Simulation summary

[r²SCAN+rVV10] SnPt3S8 [C2/m], -1.2% biaxial strain in the (100) plane: effective mass of electrons = 0.44 m₀
[PET-OMat-S (machine-learned potential)] Ba6AlSnSb [P-6] (remark: without LO-TO splitting): ω_max(Γ) = 168 cm⁻¹